Calculated properties

ωB97X-D3(BJ) predicts that gaseous Si3Cl8⁻ (doublet, anion of: octachlorotrisilane) has a lowest Hirshfeld spin population among the silicon atoms of 0.19 and a max. Hirshfeld spin on any one Si atom of 0.37.